DFT results

We ran r²SCAN+rVV10 shifted to the HSE06 gap on CdSn2F6·6H2O [P-1, #2] and found that its n(0) is 1.58, its clamped-ion dielectric permittivity ε(∞) is 2.48, its 589 nm refractive index is 1.60, its Δn (long-wavelength limit) is 0.023, its double refraction for 589 nm light is 0.029 and its reciprocal dispersive power is 35. When ThCoC2 [Amm2] is calculated with DFT-r2SCAN, the C_abs/V of a small sphere in water (400–700 nm) is 13 μm²/μm³ and the C_abs/V of a small sphere in water (700–1350 nm) is 5.0 μm²/μm³. Measurements on IO7Sb5 (P21/c) find an optical gap of 3.3 eV (2MC, single crystal, 298 K, optical absorption edge). When alpha-IO7Sb5 is calculated with DFT-HSE06, the computed Eg is 3.56 eV. When Al2Ge3Sr2 [C2/m, #12] is calculated with DFT-r2SCAN, the distance between nearest germanium atoms is 2.44 Å, the shortest Al–Ge bond length is 2.56 Å and the shortest Sr–Ge bond length is 3.13 Å. We ran DFT-r2SCAN on Hf2RhRu [Pmma, #51] and found that its mean Bader atomic volume of hafnium is 13.1 Å3, its mean Bader atomic volume of ruthenium is 21.0 Å3 and its mean Bader atomic volume of rhodium is 20.9 Å3. We ran DFT-r2SCAN on CaGe4Pd4Sc2 [Immm, #71] and found that its ħω_p (intraband, unscreened) is 2.91 eV, its minimum principal-axis bare plasma energy ħω_p,min is 2.28 eV, its energy of the lowest-lying plasmon is 15.40 eV, its solar absorptance αs (opaque) is 50 %, its daylight transmission at 10 nm thickness is 23 % and its hyperbolic bandwidth is 0.00 eV. We ran DFT-r2SCAN on CCo2La2Si [Immm, #71] and found that its volume per atom is 18.4 Å^3/atom. We ran DFT-r2SCAN on AgAuSr2 [Amm2, #38] and found that its imaginary part of the interband dielectric function at 0.5 eV is 21, its imaginary part of the interband dielectric function at 0.75 eV is 40, its imaginary part of the interband dielectric function at 1 eV is 26, its imaginary part of the interband dielectric function at 1.25 eV is 17, its imaginary part of the interband dielectric function at 1.5 eV is 12 and its imaginary part of the interband dielectric function at 2 eV is 9.2.